DFT results

[WC] ordered Zr0.25Ti0.75Ag in P4mm: theoretical band gap = 0.00 eV
[HSE06 hybrid DFT] Pd3Zn in Pm-3m, (001) plane strained biaxially by -1.5%: theoretical band gap = 0.00 eV
[DFT (PBEsol)] La3Ga2 in I4/mmm, (001) plane strained biaxially by +3%: theoretical band gap = 0.00 eV
[HISS] V3Cu4 in P6/mmm: theoretical band gap = 0.00 eV
[DFT (PBEsol)] TiTa2Sb in P42/mmc: theoretical band gap = 0.00 eV
[r2SCAN+D3(BJ)-ATM] SrMgAgSi2 in I-4m2: theoretical band gap = 0.00 eV
[rSCAN] Heusler VRu2Ga: theoretical band gap = 0.00 eV
[HSE06 hybrid DFT] MgCd2HgS4 in I-42m, (001) plane strained biaxially by -1%: theoretical band gap = 2.19 eV